trigonal Hg8SSe7 (#156) was studied in CAM-B3LYP, where its computed VBM–CBM gap equals 2.0 eV.

Within PBEsol+D3(BJ), trigonal MgBa2H6 (#164) is found to have a computed VBM–CBM gap of 2.7 eV.